- C (Fd-3m), Cu on C's site, charge 0, spin 3/2, about Td symmetry: r2SCAN on HSE06 geometries total spin population on the C atoms 2.28 electrons, total spin population on the Cu atoms 0.71 electrons
- gas-phase fragmentation [Rh(OH)2]⁺ → [Rh(OH)]⁺ + OH: ωB97M-V//ωB97X-D3(BJ) (remark: not checked against measurements; a ground state's spin is unsure) E_diss at 0 K 2.49 eV
- formation of neutral [Pd(OH)2(H2O)2] and H⁺ from the [Pd(OH)(H2O)3]⁺ cation in water: r2SCAN-D4/SMD//B3LYP-D4 with no outer waters and a literature proton hydration energy (remark: the same calculation in ωB97M-V/SMD missed its lab check; the method's mean absolute error on like measurements is 4.0 log units) pK_a at 25 °C 2.8
- a-HfO2 and a-SiO2 between two TiN(001) electrodes (+1.7 O/nm²), O atom (bonded to 2 Hf at 2.09 to 2.31 Å, 1 Ti at 2.19 Å and 1 La at 2.34 Å; bonded to the added La; 2.1 Å into the amorphous HfO2 from the electrode's outer plane) at La on Hf's site (2.9 Å into the amorphous HfO2 from the electrode's outer plane) in a stack: PBEsol ΔSCF on r2SCAN geometries (remark: atoms' shifts narrowly missed their lab check; one small model of the interface; includes a wider rearrangement of the stack) O 1s chemical shift relative to the same atom in the absence of the defect -0.42 eV, initial-state part of the defect-induced O 1s BE shift (same atom, with vs. without the defect) -0.40 eV, core-hole screening contribution to the O 1s shift with respect to the same atom in the absence of the defect -0.02 eV